Computed values

compound & system & method & remark & r(Cl-Si) [Å] & perpendicular height above the outermost heavy atom of the adsorbate-free substrate [Å] \\
\hline
amorphous Al$_{2}$O$_{3}$ bearing 7.2 fluorine atoms per square nanometer & Cl atom (bonded to Si) of intact adsorbed SiH2Cl2, at a coverage of 0.90/nm² & r2SCAN+rVV10 & one small patch, and a learned potential made the glass; the surface is metastable, as it has a lower form & 2.03 & 3.0 \\